Computed values

## PuSi2 (space group P6/mmm), neutral Pu vacancy, 36-atom cell
PBEsol results
remark: not the ground state
average outward relaxation of the first-neighbor shell around the defect: -0.080 Å
maximum atomic displacement in the host lattice: 0.118 Å

## WCo$_8$ (space group I4/mmm, no. 139), (001) surface plane, d$_{slab}$ = 5.2 Å
PBEsol results
magnetization M: 1.19 μB/atom

## double perovskite La$_2$NiPtO$_6$, (010) surface plane, d$_{slab}$ = 11.3 Å
r2SCAN+rVV10 results
remark: doubtful: it includes the strain energy of another functional's geometry
surface energy per unit area: 1.73 J/m^2

## Ti$_2$Te$_3$ (space group C2/m, no. 12)
r2SCAN results
shortest interatomic distance: 2.727 Å

## CrPd$_9$Au$_2$ (space group P4/mmm, no. 123), In$_{Au}$ defect, 1 of 4 replaced
HSE06 results
remark: not the ground state
near-E$_F$ spin polarization: -4.14 %
largest local spin magnetic moment μ$_{spin}$: 3.517 μ_B

## CaCu$_2$O$_4$ (space group I4$_1$/a, no. 88), Mg$_{Ca}$ defect, 1 of 4 replaced
r2SCAN results
unit-cell parameter a: 5.629 Å
c: 9.398 Å
average bond length at the dopant site (8 nearest neighbors): 2.304 Å
change in average atomic volume: -3.318 %

## Nb2AsP (space group C2), Ta substituting for Nb (site 5 of 5), 1 in 16
MACE-MPA-0 (machine-learned potential) results
substitution energy E$_{sub}$: 0.26 eV

## ordered Cs$_{1.5}$Rb$_{0.5}$TlCl$_5$ (space group Pmm2, no. 25)
PET-MAD-S 1.6 (machine-learned potential) results
cell volume per atom: 35.9 Å^3/atom

## ordered Mo$_{0.5}$W$_{0.5}$Ni$_4$ (space group P2/m, no. 10)
HSE06 results
remark: doubtful: the cell isn't fully relaxed
calculated E$_{gap}$: 0.00 eV

## InSnI$_3$ (space group C2/m, no. 12), (110) surface plane, d$_{slab}$ = 17.2 Å
HSE06 results
surface energy per unit area: 0.08 J/m^2

## KRhSe$_2$ (space group P$\bar{3}$m1, no. 164), (11$\bar{2}$0) surface plane, d$_{slab}$ = 9.6 Å
r2SCAN+rVV10 results
valence band maximum below the vacuum level: 3.79 eV

## L12 Ni3Ge (space group Pm-3m), Pb substituting for Ge, 1 in 8
LDA (VWN) results
electronic density of states near the Fermi level (within about 0.4 eV): 0.729 states/eV per atom

## phenacite-type germanium nitride, Ni$_{Ge}$ defect, Ni doping level: 16.7%
r2SCAN+rVV10 results
remark: doubtful: the moment doesn't fit the electron count, so bands are partly filled on this k-mesh
net spin magnetic moment per cell: 2.752 μ_B
largest local spin magnetic moment μ$_{spin}$: 1.451 μ_B

## VWCr$_2$ (space group Fm$\bar{3}$m, no. 225)
r2SCAN results
cell volume per atom: 12.9 Å^3/atom

## Y2PdAs2 (space group P63mc), Ni substituting for Pd, 1 in 8
r2SCAN+rVV10 results
substitution energy E$_{sub}$: 0.33 eV

## MgMnAu$_2$, (110) slab, approximately 9 Å thick, with Al on the outermost Mg sites
r2SCAN results
magnetization M: 1.11 μB/atom